DFT results

H-covered 3C-SiC(001)-2×1, neutral Sn atom on Si's site, 1.52 nm² cell by RPBE//r2SCAN+rVV10 (remark: r2SCAN+rVV10 missed its lab check) -> segregation energy to the first (top) atomic layer from the 9th (negative = energetically favored) -1.40 eV, energy of the atom in the third layer between the dimer rows relative to the ninth layer -0.17 eV, E_seg(9→3), site below a dimer row, negative = favourable -0.04 eV
Br-covered Si(001)-2×1, neutral Al atom on Si's site, 2.36 nm² cell by HSE06-D3(BJ)//r2SCAN+rVV10 (remark: r2SCAN+rVV10 missed its lab check; its electronic state is in doubt) -> segregation energy to the first (top) atomic layer from the 9th (negative = energetically favored) -0.74 eV, E(layer 2) − E(layer 9) -0.04 eV, energy of the atom in the third layer between the dimer rows relative to the ninth layer -0.19 eV, E_seg(9→3), site below a dimer row, negative = favourable 0.14 eV, fourth-layer segregation energy between the dimer rows, referenced to the ninth layer, negative if favourable -0.14 eV, layer-9-to-layer-4 segregation energy, beneath-dimer-row position, negative values favour segregation 0.10 eV